Simulation summary

DFT-HSE06 run on YCu3Al2 (P6/mmm), neutral Y interstitial, 54-atom cell finished: density of states within about 0.4 eV of the Fermi level = 0.365 states/eV per atom